Calculated properties

Q: What does TM give for Au7Ag2In2 (C2/m)?
A: The computed band gap is 0.00 eV.

Q: What does r²SCAN give for Ni3Si4 (C2/m)?
A: The density of states within about 0.2 eV of the Fermi level is 0.314 states/eV per atom.

Q: What does revTPSS give for NbSiC2 (P3m1)?
A: The density of states within about 0.4 eV of the Fermi level is 0.382 states/eV per atom.

Task: estimate the GGA-PBEsol result for In3AsSb2 (P-3m1) (P-3m1 ordering, 33% unlike pairs).
Answer: density of states within about 0.4 eV of the Fermi level 0.526 states/eV per atom